At the PBE level, the (110) face of orthorhombic PbAu2P2 (space group Cmcm) (6.4 Å thin film) shows a surface energy γ of 0.36 J/m2.